formula; symmetry; functional; result
MgCd2Se3; Imm2; r2SCAN+rVV10; "one-dimensional rms displacement of Mg atoms at 0 K 0.061 angstrom; one-dimensional rms displacement of Cd atoms at 0 K 0.048 angstrom; one-dimensional rms displacement of Se atoms at 0 K 0.047 angstrom"
ZrGeSeS3; No. 36; r2SCAN+rVV10; "one-dimensional rms displacement of Zr atoms at 0 K 0.037 angstrom; one-dimensional rms displacement of Ge atoms at 0 K 0.042 angstrom; one-dimensional rms displacement of Se atoms at 0 K 0.041 angstrom; one-dimensional rms displacement of S atoms at 0 K 0.053 angstrom"
SrSbO2F; No. 11; r2SCAN meta-GGA; "one-dimensional rms displacement of Sr atoms at 0 K 0.042 angstrom; one-dimensional rms displacement of Sb atoms at 0 K 0.039 angstrom; one-dimensional rms displacement of O atoms at 0 K 0.063 angstrom; one-dimensional rms displacement of F atoms at 0 K 0.068 angstrom"
GdWO4Cl; C2/m; r2SCAN meta-GGA; "one-dimensional rms displacement of Gd atoms at 0 K 0.033 angstrom; one-dimensional rms displacement of W atoms at 0 K 0.031 angstrom; one-dimensional rms displacement of O atoms at 0 K 0.065 angstrom; one-dimensional rms displacement of Cl atoms at 0 K 0.063 angstrom"
β-Li3PO4; Pmn21; r2SCAN meta-GGA; "one-dimensional rms displacement of Li atoms at 0 K 0.079 angstrom; one-dimensional rms displacement of P atoms at 0 K 0.041 angstrom; one-dimensional rms displacement of O atoms at 0 K 0.056 angstrom"
Ga2GeSe; No. 122; r2SCAN meta-GGA; "one-dimensional rms displacement of Ga atoms at 0 K 0.046 angstrom; one-dimensional rms displacement of Ge atoms at 0 K 0.042 angstrom; one-dimensional rms displacement of Se atoms at 0 K 0.042 angstrom"
BiMnWO6; Cc; r2SCAN+U; "one-dimensional rms displacement of Bi atoms at 0 K 0.033 angstrom; one-dimensional rms displacement of Mn atoms at 0 K 0.040 angstrom; one-dimensional rms displacement of W atoms at 0 K 0.029 angstrom; one-dimensional rms displacement of O atoms at 0 K 0.058 angstrom"
3R-NbS2; -; r2SCAN+rVV10; "one-dimensional rms displacement of Nb atoms at 0 K 0.035 angstrom; one-dimensional rms displacement of S atoms at 0 K 0.047 angstrom"
Ag4CdGe2S7; Cc; r2SCAN meta-GGA; "one-dimensional rms displacement of Ag atoms at 0 K 0.059 angstrom; one-dimensional rms displacement of Cd atoms at 0 K 0.049 angstrom; one-dimensional rms displacement of Ge atoms at 0 K 0.043 angstrom; one-dimensional rms displacement of S atoms at 0 K 0.055 angstrom"
Cu2CdGeSeS3; No. 8; r2SCAN meta-GGA; "one-dimensional rms displacement of Cu atoms at 0 K 0.054 angstrom; one-dimensional rms displacement of Cd atoms at 0 K 0.046 angstrom; one-dimensional rms displacement of Ge atoms at 0 K 0.041 angstrom; one-dimensional rms displacement of Se atoms at 0 K 0.043 angstrom; one-dimensional rms displacement of S atoms at 0 K 0.051 angstrom"
AgBiCu2F8; No. 97; r2SCAN meta-GGA; "one-dimensional rms displacement of Ag atoms at 0 K 0.045 angstrom; one-dimensional rms displacement of Bi atoms at 0 K 0.032 angstrom; one-dimensional rms displacement of Cu atoms at 0 K 0.045 angstrom; one-dimensional rms displacement of F atoms at 0 K 0.070 angstrom"
ZnTi(SO4)3; No. 161; r2SCAN meta-GGA; "one-dimensional rms displacement of Zn atoms at 0 K 0.046 angstrom; one-dimensional rms displacement of Ti atoms at 0 K 0.039 angstrom; one-dimensional rms displacement of S atoms at 0 K 0.042 angstrom; one-dimensional rms displacement of O atoms at 0 K 0.065 angstrom"